First-principles data

[r²SCAN] Mg-Ni-Au compound Mg₅NiAu₄ (No. 123): optical absorption per unit volume of a small spherical particle in water between 400 and 700 nm = 11 μm²/μm³, optical absorption per unit volume of a small spherical particle in water between 700 and 1350 nm = 2.6 μm²/μm³
[r²SCAN] sodium gallium rhodium sulfide Na₄GaRh₃S₈ (No. 166): volume = 17.8 Å^3/atom